cadmium tetraphosphide [P2₁/c, No. 14] / r2SCAN with HSE06 band edges / p-type doping limit above the VBM -0.99 eV / n-type Fermi-level limit below the conduction band edge 0.15 eV
CsOH [Pnma] / r2SCAN with HSE06 band edges (remark: only lower bounds) / p-type doping limit above the VBM 1.55 eV / n-type Fermi-level limit below the conduction band edge 0.76 eV
2H-YCuO₂ [P6₃/mmc, No. 194] / r2SCAN with HSE06 band edges (remark: only lower bounds) / p-type doping limit above the VBM -0.06 eV / n-type Fermi-level limit below the conduction band edge 1.69 eV
calcium nitride fluoride [Fd3̄m, No. 227] / r2SCAN with HSE06 band edges / p-type doping limit above the VBM 0.83 eV / n-type Fermi-level limit below the conduction band edge 1.09 eV